crystal	symmetry	case	functional	remark	result
monoclinic IrPd3Zr4	Pm	Ir-193 Mossbauer data	r2SCAN	-	Ir quadrupole splitting 3.36 mm/s; EFG tensor eigenvalue Vzz for Ir 21.7 ×10²¹ V/m²; EFG asymmetry (Ir) 0.07
orthorhombic Au2ScSn	Cmcm	-	r2SCAN	-	Au quadrupolar coupling constant CQ (absolute value) 165 MHz; highest-frequency Au NQR line 85.7 MHz
Sc3FeGa3Sn2	P-62m	-	r2SCAN + SOC	-	orbital magnetic moment of scandium with spins along c -0.006 μ_B; orbital magnetic moment of iron with spins along c 0.041 μ_B; μ_orb of Fe (spins ∥ a) 0.038 μ_B
NbIr2Zn	I4/mmm	-	r2SCAN	-	Ir quadrupolar coupling constant CQ (absolute value) 206 MHz; highest-frequency Ir NQR line 103 MHz; Zn quadrupolar coupling constant CQ (absolute value) 0.122 MHz; highest-frequency Zn NQR line 0.037 MHz
Re4O9Cl8	P-1	-	r2SCAN+rVV10 shifted to the HSE06 gap	-	RI at 589 nm 1.79
LaCo13	Fm-3c	-	r2SCAN	-	CIELAB b* -1
Al2O3	Pbcn	Ga on Al's site, in the growth that favours it most	r2SCAN with HSE06 band edges	-	E_form (EF at midgap) 0.42 eV
monoclinic BaLaN4	C2	-	r2SCAN	-	T_vis of a 10 nm film 73 %
cubic thorium mononitride (100) deposited on cubic magnesium aluminate (100)	-	-	r2SCAN+rVV10	this method failed a lab check: work of separation	work per unit area to separate the interface into two free surfaces 1.61 J/m^2
tetragonal AuFe2Ni	P4/mmm	-	r2SCAN	-	EFG tensor eigenvalue Vzz for Au -5.04 ×10²¹ V/m²; EFG asymmetry (Au) 0.00; Au quadrupolar coupling constant CQ (absolute value) 66.7 MHz; highest-frequency Au NQR line 33.4 MHz
orthorhombic LaO3Pt	Pbcm	-	r2SCAN shifted to the HSE06 gap	-	α_direct at λ = 589 nm 33 per μm
orthorhombic CoMo2Rh	Pmmm	-	r2SCAN + SOC	-	MAE/V 0.16 MJ/m³; MAE 0.056 meV per magnetic atom
ilmenite-type LiNbO3	-	Ho atom occupying a Li lattice site, in the growth that favours it most	r2SCAN with HSE06 band edges	further charges may be stable	E_form at the VBM (q = 0) 1.90 eV
monoclinic Au2LaRh	C2/c	-	r2SCAN	-	EFG tensor eigenvalue Vzz for Au -26.9 ×10²¹ V/m²; EFG asymmetry (Au) 0.38; Au quadrupolar coupling constant CQ (absolute value) 356 MHz; highest-frequency Au NQR line 182 MHz
monoclinic HfMoO6Sr2	P21/c	-	r2SCAN+U	-	theoretical min. direct gap 1.64 eV; theoretical Eg^SOC 1.54 eV
In2TiO5	Pnma	interstitial Ti	DD-RSH-CAM	further charges may be stable	(4+/3+) level's depth below the conduction band minimum 0.74 eV
cubic P2Sr3	Ia-3	at 300 K	r2SCAN+rVV10	-	frequency below which phonons contribute 50% of κL 28 cm-1
hexagonal Cs6InS4	P63mc	-	HSE06	-	theoretical min. direct gap 0.77 eV
hexagonal BeS	P63mc	holes	HSE06 + SOC	-	Seebeck coefficient (1e+18 cm⁻³ doping, 900 K) 725 μV/K; Seebeck coefficient (1e+19 cm⁻³ doping, 900 K) 527 μV/K; Seebeck coefficient (1e+20 cm⁻³ doping, 900 K) 333 μV/K; Seebeck coefficient (1e+21 cm⁻³ doping, 900 K) 154 μV/K
orthorhombic Ag2AuCa3	Cmmm	Au-197 Mossbauer data	r2SCAN	-	Au quadrupole splitting 0.28 mm/s; EFG tensor eigenvalue Vzz for Au 2.37 ×10²¹ V/m²; EFG asymmetry (Au) 0.85
nickel monoaluminide (110) on ditantalum silicide (101) (CuAl2 type)	-	-	r2SCAN+rVV10	-	angle of contact 35 degrees
orthorhombic AlFeO3	Pnma	-	r2SCAN + SOC	-	m_orb(Fe) for M ∥ b 0.017 μ_B; μ_orb of Fe (spins ∥ a) 0.017 μ_B
Ti2Te2S	P21/m	-	r2SCAN	-	θCW 54 K; spin-wave stiffness 1320 meV Å²; magnetic exchange stiffness (Aex) 1.1 pJ/m
tetragonal Ba3N2OZn	P4/mmm	H interstitial, in the growth that favours it most	r2SCAN with HSE06 band edges	-	E_form (EF at midgap) 0.15 eV
cubic Cl15CoZr6	Im-3m	at 600 K	r2SCAN	-	4ph percentage of the scattering rate of heat-carrying modes 17; coherence contribution to lattice thermal conductivity in percent 22
trigonal Nb2S4Se2V	P3m1	-	r2SCAN + SOC	-	μ_orb of V (spins ∥ a) 0.005 μ_B
orthorhombic S3TaTl	Pnma	Gd atom occupying a Tl lattice site, in the growth that favours it most	r2SCAN with HSE06 band edges	further charges may be stable	E_form at the VBM (q = +2) -0.87 eV; E_form at the VBM (q = +1) 0.20 eV; E_form at the VBM (q = 0) 1.29 eV
monoclinic Bi2O6S	C2/c	C atom occupying an O lattice site, site 8f at 0.09 0.36 0.78	r2SCAN with HSE06 band edges	further charges may be stable	zero-phonon line (ZPL) for electron capture at q = -1 2.05 eV; lattice relaxation energy for electron capture by the -1 charge state 1.04 eV; average phonon energy for electron capture in charge state -1 59 meV; lower-bound Huang-Rhys factor for capture of an electron by the defect with charge -1 17.6; classical CC-diagram barrier to nonradiative electron trapping by a defect of charge -1 0.24 eV; free-to-bound emission peak (radiative electron capture, initial q = -1) 1.01 eV
triclinic Al2MgO16Si6	P1	holes	HSE06 + SOC	The holes are so heavy that they may hop rather than move in bands, which the calculation assumes	maximum S²σ/τ at 300 K 3.1 ×10¹⁰ W/(m K² s); maximum S²σ/τ at 600 K 3.1 ×10¹⁰ W/(m K² s)
orthorhombic Co6ZnZr5	Immm	-	r2SCAN + SOC	-	MAE/V 0.022 MJ/m³; MAE 0.0043 meV per magnetic atom
CsAuSnSe3	C2/m	-	r2SCAN+rVV10	-	Au quadrupolar coupling constant CQ (absolute value) 684 MHz; highest-frequency Au NQR line 343 MHz
hexagonal CoIn8	P-62m	-	r2SCAN	-	distance to the convex hull 58 meV per atom